First-principles data

## FeSi-type RuSi (P213), Al substituting for Si, 1 in 16
PBEsol results
lattice parameter along the a axis: 4.693 Å
average bond length at the dopant site (13 nearest neighbors): 2.708 Å
volumetric strain based on volume per atom: 0.311 %

## titanium(IV) sulfide (TiS2) (P63/mmc, no. 194), 2D sheet, 1 layer thick
LDA results
cleavage energy: 0.3 J/m²

## HfZrO4 (Pmmn), (010) surface, 3.5 Å film
PBE0@PBE results
calculated lowest direct bandgap: 6.310 eV

## TaTiSi2 (tantalum titanium silicide) (Pmc21, no. 26), (010) facet, 14.9 Å thin film
PBEsol results
remark: doubtful
electronic density of states at the Fermi level N(E_F): 0.527 states/eV per atom

## In2GaAlO6 (R3), neutral Ga-on-In antisite (site 1 of 2), 40-atom cell, from the pure elements
r2SCAN results
remark: doubtful: it includes the strain energy of another functional's geometry
formation energy E_f: -0.1 eV

## SiGe (P21, no. 4), Va_Ge^{0} defect (site 1 of 8), supercell of 32 atoms, under germanium-rich conditions
r2SCAN results
remark: doubtful
formation energy E_f: 3.1 eV

## CuAu-type NaBi, Va_Na^{0} defect, supercell of 32 atoms, under bismuth-rich conditions
PBE results
formation energy E_f: 0.4 eV

## 4H-silicon carbide, (10-10) facet, 10.7 Å layer with hydrogen surface passivation
HSE06@PBE results
conduction band minimum below the vacuum level: 2.0 eV